First-principles data

We ran r2SCAN+rVV10 on Au3P4Sc2 (space group P21/c) and found that its ρ is 7.44 g/cm³, its energy above the lowest-energy combination of other phases is 106 meV per atom, its atomization energy per atom is 4.49 eV/atom and its DOS at E_F is 0.21 per eV per atom.

We ran DFT (r2SCAN) on GdO4Ru (space group P-1) and found that its ρ is 7.27 g/cm³, its energy above the lowest-energy combination of other phases is -34 meV per atom and its atomization energy per atom is 5.86 eV/atom.

When B4Mo4Ru (space group C2/m) is calculated with DFT (r2SCAN), the ρ is 9.05 g/cm³, the atomization energy per atom is 6.38 eV/atom and the DOS at E_F is 0.496 per eV per atom.

We ran DFT (r2SCAN) on Sc3B (space group Pmmm) and found that its ρ is 3.12 g/cm³, its energy above the lowest-energy combination of other phases is 87 meV per atom, its atomization energy per atom is 4.82 eV/atom and its DOS at E_F is 0.83 per eV per atom.